{"compound": "monoclinic Pt3Si", "system": "Au atom occupying a Pt lattice site (site 1 of 3), 1 in 24", "method": "DFT (r2SCAN)", "cell length a [Å]": 7.706, "cell length b [Å]": 7.872, "length of lattice vector c [Å]": 5.399, "doped-site bond distance d_avg, averaged over the 2 nearest neighbours [Å]": 2.566, "volume change per atom [%]": 0.630}
{"compound": "triclinic Fe5Mn2 (001) surface", "space_group": "P-1, #2", "system": "12.3 Å film", "method": "HSE12s", "remark": "doubtful: it includes the strain energy of another functional's geometry", "surface energy [J/m2]": 1.3}
{"compound": "tetragonal CuRu4Nb3", "space_group": "I4/mmm, #139", "method": "DFT (r2SCAN)", "enthalpy of formation [eV per atom]": -0.3}
{"compound": "trigonal Zn6Au3La2", "space_group": "P31m, #157", "method": "DFT (PBEsol)", "N(E) within ~0.4 eV of EF [states/eV per atom]": 0.573}
{"compound": "tetragonal NbYb2AsO8", "space_group": "I-4m2, #119", "method": "HSE06+BSE", "binding energy of the lowest zero-momentum exciton [eV]": 0.965, "excitation energy of the lowest-lying bright excitonic state [eV]": 5.194, "refractive index at 589 nm including excitonic effects": 1.991}
{"compound": "VCoGe", "space_group": "Pnma", "system": "(100) surface, 6.0 Å film", "method": "hybrid DFT (HSE06)", "computed Eg [eV]": 0.0}
{"compound": "tetragonal Ni2PdFe6Mn3", "space_group": "P4mm, #99", "system": "Co atom occupying a Ni lattice site (next to 8 Fe and 4 Mn), 1 in 8", "method": "r2SCAN+rVV10", "remark": "doubtful: it includes the strain energy of another functional's geometry", "ΔE_sub [eV]": 0.3}
{"compound": "hexagonal SnAt2", "space_group": "P6_3mc, #186", "system": "nanosheet, 1 layer", "method": "DFT (r2SCAN)", "hole conductivity effective mass (directional harmonic mean) [m₀]": 0.750}
{"compound": "GaAl2PSb2", "space_group": "Imm2", "system": "(100) surface, 4.2 Å film", "method": "hybrid DFT (HSE06)", "computed direct gap Eg,dir [eV]": 2.336}
{"compound": "monoclinic Hf2SSe3", "space_group": "P2_1/m, #11", "method": "r2SCAN+D3(BJ)", "cell length a [Å]": 6.157, "cell length b [Å]": 3.723, "length of lattice vector c [Å]": 12.88, "crystallographic density Dx [g/cc]": 7.044, "mean nearest-neighbour distance [Å]": 2.599, "β (conventional cell) [deg]": 90.27}
{"compound": "SrNiF4", "space_group": "Cmc21", "method": "DFT (r2SCAN)", "remark": "not the ground state", "volume [A^3/atom]": 13}
{"compound": "orthorhombic Au4Tl2S3", "space_group": "Pmmn, #59", "system": "neutral H interstitial defect, 36-atom cell, from the pure elements", "method": "DFT (r2SCAN)", "defect formation enthalpy ΔHf [eV]": 1.6}
{"compound": "LaIrO5", "space_group": "C2/c", "method": "DFT (PBEsol)", "N(E) within ~0.4 eV of EF [states/eV per atom]": 0.679, "spin polarization near the Fermi level [%]": 9.23, "maximum atom-resolved spin moment [Bohr magnetons]": 0.328}
{"compound": "H2MnPCO6", "space_group": "C2/m", "system": "As substituting for P, 1 in 4", "method": "hybrid DFT (HSE06)", "ΔE_sub [eV]": 3.9}
{"compound": "rhombohedral AlGaAsSb", "space_group": "R3m, #160", "system": "neutral Sb-on-Al antisite (next to 3 As and 1 Sb), 32-atom cell, from the pure elements", "method": "DFT (r2SCAN)", "remark": "doubtful", "defect formation enthalpy ΔHf [eV]": 2.3}
{"compound": "β-Mo2HfO8", "system": "Ta atom occupying a Hf lattice site, 1 in 4", "method": "vdW-DF2", "remark": "doubtful: it includes the strain energy of another functional's geometry", "ΔE_sub [eV]": 2.8}
{"compound": "monoclinic Zn3Cd3TeS3Se2", "space_group": "Cm, #8", "method": "Stillinger-Weber (force field)", "isotropic aggregate VS [km/s]": 2.624, "ΘD (elastic) [K]": 298.9}
{"compound": "triclinic Hg2Ag3CuSi2S8", "space_group": "P1, #1", "method": "evGW0@r2SCAN", "computed Eg [eV]": 1.3}
{"compound": "Ti2ZnAl3", "space_group": "Cmmm", "system": "(100) surface, 5.8 Å film", "method": "PET-MAD-S 1.6 (machine-learned potential)", "surface energy [J/m2]": 2.0}
{"compound": "monoclinic CdGePAs", "space_group": "Cc, #9", "method": "GLLB-SC", "hole conductivity effective mass (directional harmonic mean) [m₀]": 0.102}
{"compound": "PbAgLa", "system": "slab cut parallel to the (11-20) plane, about 7 Å thick", "method": "DFT (PBEsol)", "cell length a [Å]": 7.751, "cell length b [Å]": 8.424, "mean nearest-neighbour distance [Å]": 3.001, "out-of-plane distance between the outermost atoms [Å]": 5.328}
{"compound": "cubic SnNi2Zr (110) surface", "space_group": "Fm-3m, #225", "system": "4.4 Å film", "method": "DFT (PBEsol)", "surface energy [J/m2]": 1.7}
{"compound": "Ti6Rh8NiPd", "space_group": "I4/mmm", "method": "OFR2", "remark": "doubtful: it includes the strain energy of another functional's geometry", "energy relative to the composition-weighted average of Ti3Rh4Pd and Ti3Rh4Ni in their P4/mmm forms [meV per atom]": -2.904}
{"compound": "tetragonal CoRh5Mg2B2", "space_group": "P4/mbm, #127", "system": "neutral vacant Co site, 40-atom cell, from the pure elements", "method": "MACE-MPA-0 (machine-learned potential)", "defect formation enthalpy ΔHf [eV]": 0.6}